Simulation summary

compound; case; theory; result
aqueous [Mn(HO2)2(H2O)4]⁺ ion; "octahedral, quintet, ligand bound by 2 O, protonated at O ×2; ligand, in any protonation state: peroxide"; B3LYP-D4/C-PCM with 12 explicit outer waters; "Mn–O(ligand) distance (mean) 1.897 angstrom; average manganese–water bond length 2.164 angstrom; number of H-bonds donated by the solute to the outer waters 8; number of H-bonds accepted by the solute from the outer waters 5"
[Mn(HO2)3(H2O)3]⁻ anion in water; "octahedral, sextet, ligand bound by 2 O and 1 OH, protonated at O ×2 and coordinated O; ligand, in any protonation state: peroxide"; B3LYP-D4/C-PCM with 12 explicit outer waters; "Mn–O(ligand) distance (mean) 2.146 angstrom; mean bond length from Mn to the ligand's OH 2.268 Å; average manganese–water bond length 2.260 angstrom; number of H-bonds donated by the solute to the outer waters 6; number of H-bonds accepted by the solute from the outer waters 8"